{"formula": "Ba2CuPd10S2Sb12Sc12", "sg": "Pmm2", "xc": "r2SCAN", "density [g/cm³]": 6.53, "energy above competing phases [meV/atom]": 65, "cohesive energy [eV/atom]": 4.61}
{"formula": "U2CN2", "sg": "P-3m1", "xc": "r2SCAN", "density [g/cm³]": 12.32, "energy above competing phases [meV/atom]": 97, "cohesive energy [eV/atom]": 6.74, "states at Fermi level [per eV per atom]": 1.08}
{"formula": "Al2C5Cd2Ti9Tl2", "sg": "P3m1", "xc": "r2SCAN+rVV10", "density [g/cm³]": 6.61, "energy above competing phases [meV/atom]": 49, "cohesive energy [eV/atom]": 5.55, "states at Fermi level [per eV per atom]": 0.41}
{"formula": "CsTeTl", "sg": "Pnma", "xc": "r2SCAN", "density [g/cm³]": 5.84, "energy above competing phases [meV/atom]": -51, "cohesive energy [eV/atom]": 2.54}